formula; symmetry; case; method; remark; result
NbVP2; Imm2; -4.5% biaxial strain in the (001) plane, other dimensions held; PBE; -; "mean NN distance 2.367 angstrom; shortest V–neighbor distance in the first coordination shell 2.335 angstrom; maximum first-shell bond length around vanadium 2.359 angstrom"
Nb1 P1; I4₁md, #109; (001) biaxial strain, ε_∥ = +2.25%, ε_⊥ = 0; PBEsol; -; "mean NN distance 2.549 angstrom; shortest P–neighbor distance in the first coordination shell 2.549 angstrom; maximum first-shell bond length around phosphorus 2.570 angstrom"
Ag6 C1 S1; P6̄m2, #187; fixed Na₆CS cell; PBEsol; -; "mean NN distance 2.518 angstrom; d_avg (Ag site to first-shell neighbours) 2.913 angstrom"
Ga2AsSb; P3m1; on the lattice of In2AsSb; r2SCAN; -; "mean NN distance 2.687 angstrom; mean bond length between the Ga site and its 4 nearest neighbours 2.746 angstrom"
N3 Ti1 Zr2; P3̄m1, #164; fixed HfZr₂N₃ cell; PBE; -; "mean NN distance 2.274 angstrom; mean bond length between the Ti site and its 6 nearest neighbours 2.234 angstrom"
Ge1 Hf1 O3; Amm2, #38; -; PBE; doubtful; "mean NN distance 1.964 angstrom; cell length b 5.781 angstrom; c-axis length 6.059 angstrom; mean bond length between the Hf site and its 6 nearest neighbours 2.097 angstrom"
Ge1 Hf1 Nb1 Si1; Pmmm, #47; fixed NbTiSiGe cell; PBE; -; "mean NN distance 2.631 angstrom; mean bond length between the Hf site and its 12 nearest neighbours 2.856 angstrom"
Sn2Si6C5Ge3; P3m1; +1.5% shear strain between [1-100] and [0001]; rev-vdW-DF2; -; "mean NN distance 2.064 angstrom; shortest Si–neighbor distance in the first coordination shell 1.901 angstrom; maximum first-shell bond length around silicon 2.437 angstrom"
Ca2 O6 Sn1 Ti1; Pmm2, #25; fixed Pb₂TiSnO₆ cell; PBEsol; -; "mean NN distance 2.025 angstrom; mean bond length between the Ca site and its 8 nearest neighbours 2.650 angstrom"
Mo1 Re1 S3 Se1; Pmm2, #25; +1.6% uniaxial deformation along [010], cell otherwise fixed; rev-vdW-DF2; -; "mean NN distance 2.424 angstrom; shortest Mo–neighbor distance in the first coordination shell 2.397 angstrom; maximum first-shell bond length around molybdenum 2.546 angstrom"
Al1 Bi2 Fe1 O6; R3, #146; +3% uniaxial deformation along [0001], cell otherwise fixed; PBE; -; "mean NN distance 1.997 angstrom; shortest Fe–neighbor distance in the first coordination shell 1.949 angstrom; maximum first-shell bond length around iron 2.257 angstrom"
Co4 Lu1 Y1; F4̄3m, #216; +2% uniaxial deformation along [110], cell otherwise fixed; PBE; -; "mean NN distance 2.656 angstrom; shortest Y–neighbor distance in the first coordination shell 2.945 angstrom; maximum first-shell bond length around yttrium 3.111 angstrom"
Cr1 N2 Ti1; Pmm2, #25; fixed TiWN₂ cell; PBEsol; -; "mean NN distance 2.126 angstrom; mean bond length between the Cr site and its 6 nearest neighbours 2.129 angstrom"
In4Al2Sb2PN3; Pm; on the lattice of Ga4Al2Sb2PN3; PBEsol; -; "mean NN distance 2.174 angstrom; d_avg (In site to first-shell neighbours) 2.370 angstrom"
Bi2 Fe1 O6 Sc1; R3, #146; fixed Bi₂FeAlO₆ cell; PBE; -; "mean NN distance 2.055 angstrom; mean bond length between the Sc site and its 6 nearest neighbours 2.085 angstrom"
Ba2 Sn3; Immm, #71; (010) biaxial strain, ε_∥ = +1.6%, ε_⊥ = 0; PBEsol; -; "mean NN distance 3.281 angstrom; shortest Ba–neighbor distance in the first coordination shell 3.624 angstrom; maximum first-shell bond length around barium 4.328 angstrom"
TiNiSi2; P4/mmm; +3% uniaxial strain along [001], other dimensions held; PBEsol; -; "mean NN distance 2.607 angstrom; shortest Ti–neighbor distance in the first coordination shell 2.607 angstrom; maximum first-shell bond length around titanium 2.668 angstrom"
WNbSTe3; -; sheet; PBEsol; -; "mean NN distance 2.557 angstrom; out-of-plane distance between the outermost atoms 3.772 angstrom; length of lattice vector a 3.497 angstrom; cell length b 6.019 angstrom; mean bond length between the Nb site and its 6 nearest neighbours 2.671 angstrom"
Cu1 Na3 O3; P4₂/mnm, #136; (110) biaxial strain, ε_∥ = +1.5%, ε_⊥ = 0; PBEsol; -; "mean NN distance 2.021 angstrom; shortest Cu–neighbor distance in the first coordination shell 1.828 angstrom; maximum first-shell bond length around copper 1.882 angstrom"
Cu2Tl2SSe3; C2; on the lattice of Cu2In2SSe3; LDA; -; "mean NN distance 2.335 angstrom; mean bond length between the Tl site and its 4 nearest neighbours 2.619 angstrom"
Al2 Lu1 O6 Y1; I4̄2m, #121; fixed LaLuAl₂O₆ cell; PBEsol; -; "mean NN distance 1.984 angstrom; mean bond length between the Y site and its 12 nearest neighbours 2.650 angstrom"
Cu3 In1 Ni3 Sn1; Pmm2, #25; fixed Ni₃Au₃InSn cell; r2SCAN; -; "mean NN distance 2.462 angstrom; d_avg (Cu site to first-shell neighbours) 2.820 angstrom"
monoclinic Ga₂S₃; Cc, #9; +4.5% [100]/[010] shear strain; PBE; -; "mean NN distance 2.287 angstrom; shortest S–neighbor distance in the first coordination shell 2.240 angstrom; maximum first-shell bond length around sulfur 2.382 angstrom"
Ge1 Si1; Pmma, #51; (001) biaxial strain, ε_∥ = +1%, ε_⊥ = 0; PBE; -; "mean NN distance 2.421 angstrom; shortest Si–neighbor distance in the first coordination shell 2.401 angstrom; maximum first-shell bond length around silicon 2.440 angstrom"